Compound  Space group  Case  Functional  Calculated energy band gap [eV]  experiment
hexagonal CaC12  P6/mmm, No. 191  -  HSE12s  0.0  CaC12 (simple cubic): band gap = 0 eV (a metal, no gap)
cubic LaRh4Hg  F-43m, No. 216  -  PBEsol+SOC  0.0  -
trigonal Ca2H3Br(11-20)  P-3m1, No. 164  11.6-Å-thick slab  HISS  3.2  -
monoclinic La3AgO6(110)  P2/m, No. 10  6.4-Å-thick slab  HSE06  2.8  -
orthorhombic Zr2Ti3C5(001)  Immm, No. 71  7.9-Å-thick slab  PBEsol  0.0  -
KLi2Au3P2  R-3m  -  OFR2  0.0  -
orthorhombic CaHOF(100)  Pmn21, No. 31  7.0-Å-thick slab  LDA  4.2  -
MgPt5Zn4  P4/mmm  -  HSE06  0.0  -